Simulation summary

rhombohedral magnesium molybdenum nitride (MgMoN$_2$) (R$\bar{3}$m) by HSE06 -> density of states within about 0.2 eV of the Fermi level 0.247 states/eV per atom, mean Fermi velocity 5.281 10⁵ m/s